We ran rVV10 on Ga3TeSe2 in #8 (-1% (001) biaxial strain) (remark: without LO-TO splitting) and found that its highest optical phonon frequency at Γ is 280 1/cm.

We ran HSE12 on InRhIrTi in #119 (remark: without LO-TO splitting) and found that its highest optical phonon frequency at Γ is 251 1/cm.